gamma-S3O9(101) surface by r²SCAN+rVV10 → surface energy 0.13 J/m²
HgZnSe2 [I-42d] by r²SCAN+rVV10 → shear modulus of elasticity 20 GPa, elastic modulus (E) 54 GPa
Li2Ga7 [Cm] by DFT (r2SCAN) → εs 30.2
BiRhS [P213] by BSE on r²SCAN → S K-edge linear dichroism 0.00 Mb, redshift of the first sulfur K-edge peak from the conduction band onset by the Bethe-Salpeter equation -0.3 eV
NaAg6Al6 [Immm] by DFT (r2SCAN) → incompressibility 84 GPa
Hf4NiIr(211) surface [I422] by DFT (r2SCAN) → surface energy 1.97 J/m²
SrAg2Ga [Pnma] by DFT (r2SCAN) → ρ_calc 6.86 g/cc, E_compound − E_competing phases 49 meV atom⁻¹, E_coh 2.90 eV per atom, Fermi-level density of states 0.32 per eV per atom
Hf2GaN [P63/mmc] by DFT (r2SCAN) → ρ_calc 11.92 g/cc, E_compound − E_competing phases 47 meV atom⁻¹, Fermi-level density of states 0.29 per eV per atom